Computed values

Task: estimate the r²SCAN result for LaNi4Zn (P-6m2).
Answer: shear elastic modulus 54 GPa and E 144 GPa